First-principles data

Crystal	Functional	W_sep [J/m2]	Minimum distance across the interface d_min [angstrom]	Junction contact potential [eV]
Fm-3m TiC(100) covered by Fm-3m Cu(111)	r²SCAN+rVV10	2.54	2.13	0.296
Aem2 Ta3S2(010) covered by Fm-3m Cu(110)	r²SCAN+rVV10	1.13	2.12	-0.480